{"compound": "ordered In0.5Ga0.5Se0.5Te0.5", "system": "free-standing 2D crystal", "method": "rSCAN", "remark": "doubtful", "CBM depth below vacuum [eV]": 3.81}
{"compound": "zinc-blende Si0.5Ge0.5 (1 1 0)", "system": "H-terminated 7.9 Å slab", "method": "HSE06@PBE", "CBM depth below vacuum [eV]": 3.08}